Simulation summary

Formula, Symmetry, Theory, Result
La2Ni2Cu3, C2/m, r2SCAN meta-GGA, average Bader charge of La 1.40 e; average Bader charge of Ni -0.71 e; average Bader charge of Cu -0.46 e
Y3Mg2C (yttrium magnesium carbide), "Cmmm, no. 65", r2SCAN meta-GGA, average Bader charge of Y 1.28 e; average Bader charge of C -2.43 e
Zr4AuC2S, P-6m2, r2SCAN meta-GGA, average Bader charge of Zr 1.78 e; average Bader charge of Au -1.31 e; average Bader charge of C -2.20 e; average Bader charge of S -1.41 e
KFe(SO4)2, C2/m, r2SCAN+U, average Bader charge of K 0.91 e; average Bader charge of Fe 2.07 e; average Bader charge of S 4.11 e; average Bader charge of O -1.40 e
YZr, Cmcm, r2SCAN meta-GGA, average Bader charge of Y 1.07 e; average Bader charge of Zr -1.07 e
NpOs2 intermetallic, "Fd-3m, no. 227", r2SCAN meta-GGA, average Bader charge of Np 1.36 e; average Bader charge of Os -0.68 e
LiEu4B3N6, Im-3m, r2SCAN meta-GGA, average Bader charge of Li 0.91 e; average Bader charge of Eu 1.51 e; average Bader charge of B 2.06 e; average Bader charge of N -2.19 e
Sr4Sb3 (strontium antimonide), "I-43d, no. 220", r2SCAN+rVV10, average Bader charge of Sr 1.37 e; average Bader charge of Sb -1.83 e